Calculations on CsMg2Cd2As3 (space group #47) with DFT-PBEsol yield an electron effective mass of 0.09 m₀.
With WC, we obtain for ordered Sr0.25Ca0.75S (space group #65) (remark: doubtful) an electron effective mass of 0.41 m₀.
Calculations on HfSi2GeO8 (space group #35) with DFT (LDA) yield an electron effective mass of 0.47 m₀.
With DFT-PBEsol, we obtain for Lu2Si2O7 (space group Fd-3m) an electron effective mass of 1.13 m₀.
Calculations on B7NSb6 (space group R3) with r2SCAN+D4 yield an electron effective mass of 0.34 m₀.
Calculations on CaPb2TeO6 (space group C2/m) with DFT-PBEsol yield an electron effective mass of 0.39 m₀.
With HISS, we obtain for Ba2O2Te (space group #12) an electron effective mass of 0.42 m₀.
With DFT-r2SCAN, we obtain for In2GaBP3Sb (space group #38) (remark: doubtful) an electron effective mass of 0.21 m₀.
Calculations on Na5H4F (space group #166) with PBEsol+D3(BJ) yield an electron effective mass of 0.50 m₀.
Calculations on YGa4BN6 (space group #156) with DFT (LDA) yield an electron effective mass of 0.23 m₀.
Calculations on Rb2NaAgTiTe4 (space group #21) with DFT-r2SCAN yield an electron effective mass of 1.28 m₀.
With DFT-r2SCAN, we obtain for LuAlTa2O8 (space group #44) an electron effective mass of 0.94 m₀.